Q: What does r²SCAN on r²SCAN+rVV10 geometries give for a surface Mo atom (bonded to 10 Mo, and to N and Mo of the adsorbate; 0.1 Å above the adsorbate-free surface's top heavy atom; one of 2 alike) beside intact adsorbed Mo(NtBu)2(NMe2)2 on bare Mo(110) (coverage 0.65 per nm²) (remark: at best metastable, as a reacted form is lower)?
A: The Bader charge of Mo (ground state) is 0.26 e and the Bader charge of Mo (with the core hole, counting its charge) is -0.21 e.